Compound & System & Method & Remark & Activation barrier (from the adsorbed state) [eV] \\
\hline
alpha-cristobalite SiO$_2$ (101) surface, single silanol coverage 4.9 /nm² & reaction O-MoOCl3* + NH3 → O-MoOCl2(NH2)* + HCl (co-reactant's ligand exchange; following O-H* + MoOCl4 → O-MoOCl3* + HCl; the grafted Mo is bonded to one O of the surface), A = 1.63 nm² per surface cell & rev-vdW-DF2//r²SCAN+rVV10 & r2SCAN+rVV10 missed its lab check on barriers; no saddle was found & 1.65 \\